{"compound": "silver zirconium fluoride (Ag₃Zr₂F₁₄)", "space_group": "P-1, #2", "method": "r2SCAN meta-GGA", "electron band mass [m_0]": 4.90}
{"compound": "tantalum nickel antimonide (TaNi₁₅Sb₄)", "space_group": "P4/mmm, #123", "method": "r2SCAN meta-GGA", "average Bader volume of Ta [Å3]": 12.4, "average Bader volume of Ni [Å3]": 11.5, "average Bader volume of Sb [Å3]": 16.4}